Formula & Space group & System & Theory & Remark & Result \\
\hline
Bi$_2$Sc$_3$Se & No. 12 & - & r2SCAN+rVV10 & - & D(E$_F$) with spin-orbit interaction 0.45 per eV per atom \\
Mn$_4$Y$_3$Ge$_4$ & No. 71 & - & r2SCAN meta-GGA & metallic, and in good metals electrons carry most of the heat & bulk-to-shear modulus ratio 1.33; longitudinal wave speed c$_L$ 5.31 km s⁻¹; transverse elastic wave velocity v$_t$ 3.26 km s⁻¹; average speed of sound 3.59 km s⁻¹; Debye characteristic temperature 401 K; theoretical minimum κ$_L$ 0.93 W/(m K) \\
NaPuO$_5$As & No. 15 & - & r2SCAN+U & - & 6d orbital population per Pu atom (occupied states) 1.4; barycentre of the filled part of the Pu 6d band referenced to the valence band edge E$_v$ -4.05 eV; 5f orbital population per Pu atom (occupied states) 4.8; barycentre of the filled part of the Pu 5f band referenced to the valence band edge E$_v$ -1.41 eV; 4s orbital population per As atom (occupied states) 0.5; barycentre of the filled part of the As 4s band referenced to the valence band edge E$_v$ -9.35 eV \\
C$_{16}$H$_{28}$N$_2$O$_5$ & No. 1 & - & r2SCAN+rVV10 & - & elastic modulus c$_{45}$ 2.0 GPa; elastic modulus c$_{46}$ 0.1 GPa; elastic modulus c$_{56}$ -2.3 GPa \\
Sn$_2$Mg$_4$La & No. 136 & - & r2SCAN meta-GGA & - & Drude plasma energy ħΩ_p 3.91 eV; v$_F$,rms 7.03 ×10⁵ m/s; ρ·λ 24.4 ×10⁻¹⁶ Ω m²; lowest free-carrier plasma energy 3.63 eV; largest principal plasma frequency 4.42 eV; ρλ along the most favorable axis 19.4 ×10⁻¹⁶ Ω m² \\
Zn$_4$LaSi$_3$ & No. 123 & - & r2SCAN meta-GGA & - & interband imaginary permittivity ε″ at 3 eV 19; interband imaginary permittivity ε″ at 5 eV 7.7 \\
Pd$_2$YSi & No. 62 & - & r2SCAN meta-GGA & - & Drude plasma energy ħΩ_p 2.43 eV; v$_F$,rms 3.35 ×10⁵ m/s; ρ·λ 30.2 ×10⁻¹⁶ Ω m²; lowest free-carrier plasma energy 1.89 eV; largest principal plasma frequency 2.95 eV; ρλ along the most favorable axis 21.3 ×10⁻¹⁶ Ω m² \\
TbNaO$_2$ & No. 141 & - & r2SCAN shifted to the HSE06 gap & - & long-wavelength refractive index 1.83; optical dielectric constant 3.36; index of refraction at 589 nm 1.86; birefringence Δn at long wavelengths 0.032; optical birefringence at 589 nm 0.033; Abbe no. 40 \\
hollandite Ir$_4$KO$_8$ & No. 87 & iridium-193 Mössbauer spectra & r2SCAN meta-GGA & - & Ir Mössbauer isomer shift with respect to iridium metal -1.16 mm/s \\
Pt$_{12}$Si$_5$ & No. 87 & - & r2SCAN meta-GGA & - & V/N 14.8 Å3/atom \\
Pt$_5$PdCa$_6$ & No. 65 & - & r2SCAN meta-GGA & - & Drude plasma energy ħΩ_p 3.20 eV; v$_F$,rms 6.06 ×10⁵ m/s; ρ·λ 31.5 ×10⁻¹⁶ Ω m²; lowest free-carrier plasma energy 2.97 eV; largest principal plasma frequency 3.34 eV; ρλ along the most favorable axis 29.9 ×10⁻¹⁶ Ω m² \\
SnMoP$_2$O$_8$ & No. 12 & - & r2SCAN+U & - & splitting between the top valence band and the next same-spin band 0.23 eV \\
CdH2I2 & I4/mcm & - & r2SCAN+rVV10 & - & electric field gradient V$_{zz}$ at Cd -3.43 ×10²¹ V/m²; cadmium electric field gradient (EFG) asymmetry parameter 0.00; electric field gradient V$_{zz}$ at H 3.23 ×10²¹ V/m²; hydrogen electric field gradient (EFG) asymmetry parameter 0.00; magnitude of C$_Q$(H) 0.223 MHz; highest H NQR frequency 0.167 MHz \\
W$_2$VYO$_8$ & No. 13 & - & r2SCAN+U & - & computed energy band gap 0.73 eV \\
La2AlCrO6 & C2/m & - & r2SCAN+U & - & electron effective mass 0.93 m_0 \\
La$_2$Ge$_2$Bi & No. 127 & - & r2SCAN+rVV10 & - & V/N 27.1 Å3/atom \\